| formula | symmetry | method | remark | result |
|---|---|---|---|---|
| AgScTe2 | R-3m | HSEsol | - | E_f -0.90 eV per atom |
| La₂OSe₂ | P2₁/c | DFT-HSE06 | - | magnetic moment 0.00 μ_B/atom |
| CsCl-type HfPt | - | DFT-r2SCAN | - | magnetic moment 0.00 μ_B/atom |
| SrCd₂I₆ | R3̄m | HSE06+D3 | - | magnetic moment 0.00 μ_B/atom |
| NbVF₆ | P1̄ | r2SCAN+U | - | frozen-geometry energy gain of ferromagnetic over antiparallel order 3.9 meV per magnetic atom; Δ(E_↑↓ − E_↑↑) per 1% increase in cell volume -0.14 meV per magnetic atom; volume change on going from antiparallel to parallel spin order -0.37 %; FM/AFM ratio of local magnetic moment magnitudes 1.01; unsigned change in the stabilisation energy of parallel over antiparallel spins under +1% volumetric strain 0.14 meV per magnetic atom; magnitude of the volume change needed to make the two magnetic orders degenerate 11.6 % |
| PdGeS | Cc | r2SCAN+rVV10 | - | E_f -0.46 eV per atom |
| CoNbO4 | P-421m | r2SCAN+U | - | E_f -2.19 eV per atom |
| NaLi₂AgS₂ | Ibam | DFT-PBE | - | theoretical density 3.00 g/cm³; decomposition energy ΔEd (compound minus competing phases) 1 meV/atom; cohesive energy of the solid 3.15 eV per atom |
| Be₃P₄O₁₃ | P4₁2₁2 | DD-r2SCANH | - | computed energy gap 10.74 eV |
| LiBaCl₃ | C222₁ | r2SCAN+rVV10 | - | magnetic moment 0.00 μ_B/atom |
| FeNbBr₆ | P3̄1m | PBE+U | - | theoretical density 3.48 g/cm³; electronic density of states at the Fermi level N(EF) 0.31 per eV per atom |
| CoSiSb | Pmn2₁ | DFT-r2SCAN | the magnetic order is undecided | maximum local moment m_max 0.47 μ_B; μ0M 0.08 T; Fermi-level spin polarization magnitude 1 %; FM stabilisation energy against the most favourable competing order 0.0 meV per magnetic atom |
| UO2Cl | Pmma | r2SCAN+rVV10 | - | computed lowest direct bandgap 1.03 eV |
| NaLiV₂Cl₆ | R3 | r2SCAN+U | - | mean atomic volume 21.3 Å^3/atom |
| SrPbO2 | R-3m | DFT-HSE06 | - | mean atomic volume 17.4 Å^3/atom |
| Na₃Mn₅Si₈O₂₄ | C2/m | r2SCAN+U+rVV10 | - | mean atomic volume 11.3 Å^3/atom |
| V₂H | I4₁/amd | DFT-r2SCAN | - | E_f -0.18 eV per atom |
| Al₃B₂P₅O₂₀ | P2₁ | DFT-r2SCAN | - | mean atomic volume 13.0 Å^3/atom |
| CaCr2Cl6 | P-1 | r2SCAN+rVV10 | - | magnetic moment 0.00 μ_B/atom |
| PbSb₂Te₄ | R3̄m | r2SCAN+rVV10 | - | bulk modulus K 33 GPa |
| ScMgAl₂B₂C₂ | P3m1 | DFT-r2SCAN | - | bulk modulus K 156 GPa |
| Li₂CdO₂ | Fdd2 | DFT-HSE06 | - | computed energy gap 3.24 eV |
| HS₂O₃Cl₃ | P1̄ | r2SCAN+D4 | - | mean atomic volume 19.2 Å^3/atom |
| BiCuSCl₂ | Cmcm | DFT-PBE | - | magnetic moment 0.00 μ_B/atom |